Calculated properties

[r²SCAN with HSE06 band edges] orthorhombic RhSbS3 (space group Pnma, #62), substitutional Te on the Sb site (remark: further charges may be stable): transition level (+/−) above E_v = 0.68 eV, transition level (+/−) below E_c = 0.57 eV
[r²SCAN] monoclinic zirconium titanate (space group P2/c, #13), (10-1) slab, terminated by O over ZrTiO2, from the bulk band edges: IP = 7.3 eV